Calculated properties

the reaction CH3C(CH2)CH2* + O* → CH3C(CH)CH2* + OH* on Mo(110)
functional: rev-vdW-DF2
remark: not checked against measurements
energy change of the surface reaction, each species adsorbed on its own: 0.75 eV

Ru(PF2)2(a) → Ru(PF2)(a) + PF2(a) on the ruthenium (0001) surface
functional: RPBE//rev-vdW-DF2
remark: this method puts whole depositions too far uphill
energy change of the surface reaction, each species adsorbed on its own: 0.16 eV